DFT results

## tetragonal Ta₃NbCr₈ (space group P4̄m2, tetragonal)
PET-OMat-S (machine-learned potential) results
compression modulus: 234 GPa

## TiTaSb (space group I4/mmm)
HSE03 results
compression modulus: 141 GPa

## monoclinic Cs₂SrPb₂Se₄ (space group C2/m, monoclinic)
HSE06 results
compression modulus: 17 GPa

## orthorhombic Zn₂SeTe (space group Pmc2₁, orthorhombic)
PET-OMat-S (machine-learned potential) results
compression modulus: 48 GPa

## monoclinic HfMoGe₄ (space group C2/m, monoclinic)
PBEsol results
compression modulus: 145 GPa

## CsCl-type SrTe (space group Pm-3m)
AFQMC results
compression modulus: 41 GPa
experiment: SrTe (Fm-3m): bulk modulus = 40 GPa

## monoclinic Ti₂Bi₅O₁₂ (space group C2/m, monoclinic)
PBEsol results
compression modulus: 140 GPa

## hexagonal CaCd₅ (space group P6/mmm, hexagonal)
PET-OMAD-S (machine-learned potential) results
compression modulus: 54 GPa

## TiCo2Ni (space group P4/mmm)
EAM (force field) results
compression modulus: 146 GPa

## trigonal Ga₂Al₂AsBi₃ (space group P3m1, trigonal)
PET-OMat-S (machine-learned potential) results
compression modulus: 39 GPa

## orthorhombic Ti₅Te (space group Cmmm, orthorhombic)
r2SCAN results
compression modulus: 115 GPa

## PbCdSnS3 (space group P3m1)
vdW-DF3-opt1 results
compression modulus: 67 GPa

## cubic LiScC (space group F4̄3m, cubic)
PBEsol results
compression modulus: 112 GPa

## trigonal Rh₂In₂Sn (space group P3̄m1, trigonal)
PET-MAD-S 1.6 (machine-learned potential) results
compression modulus: 120 GPa

## TiTa3Si2 (space group Fmm2)
PET-OMat-S (machine-learned potential) results
compression modulus: 194 GPa

## tetragonal Y₃Rh₂Ag (space group P4/mmm, tetragonal)
PBEsol results
compression modulus: 97 GPa